DFT results

[DFT-PBEsol] InN3ScY (No. 63): V/N = 12.7 Å^3/atom